Calculated properties

KLi2Br3 [Immm, #71] by r2SCAN+rVV10 → mean electron effective mass 0.38 m_e
TbHoSi2O7 [C2, #5] by r²SCAN → mean electron effective mass 0.53 m_e
Ra2ScNpO6 [Fm-3m] by r²SCAN → mean electron effective mass 20.00 m_e
Ba11InAs9 [Iba2, #45] by r2SCAN+rVV10 → mean electron effective mass 2.00 m_e
Sr2CeO4 [Pbam, #55] by r²SCAN → mean electron effective mass 32.00 m_e
C6H16CdN2O11 [C2/c, #15] by r2SCAN+rVV10 → mean electron effective mass 8.50 m_e
Ag3Ni2F7 [I4/mmm, #139] by r2SCAN+U → mean electron effective mass 0.48 m_e
TlCd2InCl8 [C2/m] by r2SCAN+rVV10 → mean electron effective mass 0.70 m_e
Sr2YCu2NiO7 [Ima2] by r2SCAN+U → mean electron effective mass 1.00 m_e
MnInWO6 [P4_2nm, #102] by r2SCAN+U → mean electron effective mass 4.50 m_e
CsAcPdO3 [C2/m, #12] by r²SCAN → mean electron effective mass 0.47 m_e
MgCd2Cl6 [C2/m, #12] by r2SCAN+rVV10 → mean electron effective mass 0.44 m_e
WMo2Te4Se2 [P3m1, #156] by r2SCAN+rVV10 → mean electron effective mass 0.68 m_e
Rb2NaAlCl6 [Fm-3m, #225] by r2SCAN+rVV10 → mean electron effective mass 0.47 m_e
Rb3Np3ZrSe8 [R-3m, #166] by r2SCAN+rVV10 → mean electron effective mass 0.55 m_e
C3H5N5 [P2_1/c, #14] by r2SCAN+rVV10 → mean electron effective mass 5.60 m_e
Rb2RuO4 [Pnma, #62] by r²SCAN → mean electron effective mass 36.00 m_e
Ag2CdSiO4 [I-4, #82] by r²SCAN → mean electron effective mass 0.35 m_e
Cs2EuBr4 [I4/mmm, #139] by r2SCAN+rVV10 → mean electron effective mass 0.54 m_e
SrB2O4 [P2_1/c, #14] by r²SCAN → mean electron effective mass 0.87 m_e
Ca2Cu2HfS5 [C2/m, #12] by r²SCAN → mean electron effective mass 0.49 m_e
CsTlRuCl6 [P312, #149] by r2SCAN+rVV10 → mean electron effective mass 6.70 m_e
KTlCdBr6 [P312, #149] by r2SCAN+rVV10 → mean electron effective mass 0.69 m_e
K2IrH6 [Fm-3m] by r²SCAN → mean electron effective mass 6.00 m_e